First-principles data

AgAuTa [P4/nmm] by vdW-DF3-opt2 -> N(E) within ~0.2 eV of EF 0.356 states/eV per atom
(110)-oriented HfMn3Ta2 surface [P4/mmm], 6.5 Å thin film by DFT (r2SCAN) -> N(E) within ~0.2 eV of EF 0.677 states/eV per atom, spin polarisation of the electronic states near the Fermi level -20.83 %, maximum spin magnetic moment on a single atom 2.873 Bohr magnetons